crystal & case & method & remark & result \\
\hline
non-crystalline In-Ga oxide of metal composition In:Ga = 2:1 & In atom (bonded to 5 O; to 6 O without the defect; 2.60 Å from the defect) at an O vacancy holding one H (charge -1; as H on metal; the missing O was bonded to 2 In and 1 Ga; nearest metals Ga at 1.5 Å, In at 2.0 Å, In at 2.6 Å, In at 3.2 Å and Ga at 3.2 Å) & HSE06 on r2SCAN geometries & such values missed their lab check, which had only other elements; a learned potential made the glass; it may ionize in a larger cell; metals trap two of the electrons, and in HSE06 such forms are almost never as stable as charge +1; the sign means little, as η is near 1 & quadrupole coupling C_Q of ¹¹⁵In -188 MHz \\
HfO2/SiO2 on Si(001) & Si atom (bonded to 3 O at 1.62 to 1.69 Å and 1 Si at 2.38 Å; 1.3 Å from the defect's centre; 1.1 Å into the amorphous SiO2 from the SiO2/HfO2 interface nearest the channel's upper face) at an O vacancy (charge 0; 2.1 Å into the amorphous SiO2 from the SiO2/HfO2 interface nearest the channel's upper face) in a stack & HSE06 & one small model of the interface & intrinsic-atomic-orbital (IAO) charge of Si (ground state) 1.29 e \\
the reaction CH3CH(CH3)NCCH3* → CH3CH(CH3)NCCH2* + H* on Ni/Si-terminated NiSi(010) (axes b < a < c) & - & rev-vdW-DF2 & this method missed its lab check & activation barrier from the adsorbed reactant 0.94 eV \\
amorphous mixed oxide of indium, gallium and zinc in the atomic proportions 1:3:6 & H atom (neighbours Zn at 1.67 Å (which has 3 O), Zn at 1.70 Å (2 O); nearest O at 2.58 and 2.75 Å) at an O vacancy holding one H (charge -1; as H on metal; the missing O was bonded to 1 Ga and 3 Zn; nearest metals Zn at 1.5 Å, Ga at 1.7 Å, Zn at 2.0 Å, Zn at 2.3 Å and Ga at 3.4 Å) & LAK on r2SCAN geometries & such values missed their lab check, which had only other elements; a learned potential made the glass; metals trap two of the electrons, and in HSE06 such forms are almost never as stable as charge +1 & quadrupole coupling C_Q of ²H 0.059 MHz; field-gradient asymmetry η 0.40 \\
adsorbate-free Au (111) facet & surface Au atom (bonded to 9 Au, and to Si of the adsorbate; 0.2 Å above the adsorbate-free surface's top heavy atom) beside the adsorbed product of the step SiMe3(NMe2) → SiMe3* + NMe2*, coverage 0.86 per nm² & r2SCAN on r2SCAN+rVV10 geometries & the real surface's full reconstruction is left out; the product may have lower forms & Bader charge of Au (ground state) -0.43 e; Bader charge of Au (with the core hole, counting its charge) -0.08 e \\
product complex of the gas-phase ligand exchange Ni(CH2CHCH2)Cp + GeH4 → NiHCp + GeH3CH2CHCH2 & singlet & ωB97X-D3(BJ) & - & Ge-C distance (bond that the reaction forms) 1.96 Å; Ge-C Mayer bond order (bond that the reaction forms) 1.00 \\
gaseous Ga(vinyl) & name: vinylgallium & binary-encounter-Bethe (BEB) theory on G0W0 levels//ωB97X-D3(BJ) & this method missed its lab check & peak total electron-impact ionization cross section 8.98 Å² \\
shorted Rh(110)/t-HfO$_2$(100) (P42/nmc)/Rh(110) capacitor & 8 cation planes thick, clamped to the polar phase's lattice, pseudocubic indices, fourfold axis in the plane along the polar phase's long axis, fcc Rh strained to fit the film, abrupt single-domain model & PBEsol with a finer k-mesh on r2SCAN+rVV10 geometries & not checked against measurements & energy relative to the same capacitor with a polar film 73 meV per formula unit \\
corundum (aluminium oxide) & $\mathrm{Y_{Al}}$-$\mathrm{Ga_{Al}}$, charge -2, atom: Ga with 6 O at 2.00 to 2.57 Å, part of the defect & PBEsol ΔSCF on r2SCAN geometries & such values missed their lab check, which had only other elements & core-level Ga 2p binding-energy shift (relative to Ga on Al's site at charge 0) -2.78 eV \\
β-Si$_3$N$_4$ (0001) surface with NH$_2$ and NH densities of 6.0 and 6.0 nm⁻², respectively & reaction N-SiCl3* + NH2 → N-SiCl2(NH2)* + Cl (ligand's substitution by a radical; following N-H* + SiCl4 → N-SiCl3* + HCl; the grafted Si is bonded to one NH of the surface), 1.50 nm² cell & r2SCAN+rVV10 & - & length of the new Si-N bond in the product 1.70 Å \\
zincblende gallium(III) phosphide & $\mathrm{H_{i}}$-$\mathrm{Si_{Ga}}$, charge +1, spin 1/2, about C3v symmetry, nucleus: P with 4 Ga at 2.34 to 2.36 Å, 3.56 Å from the atom with the most spin, mean of 3 alike & HSE06 & this charge is never the stable one; the isotropic part lacks core polarization & isotropic ³¹P hyperfine coupling a 32.0 MHz; axial ³¹P hyperfine coupling b (A∥ = a + 2b) 3.93 MHz \\
interstitial O near the interface of amorphous Al2O3 on amorphous SiO2 & 5.6 Å into the amorphous SiO2 from interface 1, bonded to 1 O + 1 Si at charge +1, bonded to 2 Si at charge -2 & HISS & one site in one model; shallow levels aren't counted & stable charge with the Fermi level at the VBM of amorphous Al2O3 1 e; stable charge with the Fermi level at the CBM of amorphous Al2O3 -2 e \\